DFT results

B on O's site in MgZnO2 [Pmc21] (an ordered alloy, on the 2a site with 2 Mg + 2 Zn neighbours at a mean 1.98 Å) was studied in DFT-r2SCAN, where its nearest-neighbour distance d_NN of B (neighbour: O), charge +1 equals 1.37 Å and its boron displacement from the lattice site in the +1 charge state equals 2.41 Å.